an intermediate of the gas-phase ligand exchange WOF4 + Al(C2H5)3 → WO(C2H5)F3 + Al(C2H5)2F, singlet, with both the old and the new bonds
functional: ωB97X-V
total Hirshfeld charge of the reactant 1 fragment: 0.02 e